{"compound": "HfO2", "space_group": "Pca21", "system": "Sr on Hf's site next to Y on Hf's site, charge 0, spin 1/2, about C1 symmetry, nucleus: Sr with 8 O at 2.33 to 2.86 Å, part of the defect, 2.47 Å from the atom with the most spin", "method": "HSE06 hybrid DFT", "remark": "a lower, rearranged state exists; the electron may be partly the host's own; the isotropic part lacks core polarization", "⁸⁷Sr Fermi contact constant a [MHz]": 0.80, "⁸⁷Sr anisotropic hyperfine coupling b (A∥ = a + 2b) [MHz]": -0.62}